crystal  symmetry  method  density [g/cm³]  mean distance to the nearest neighbour [Å]  lattice constant a [Å]  lattice constant c [Å]
ZrNbN2  P-6m2, hexagonal  PBE  7.804  2.231  3.063  5.557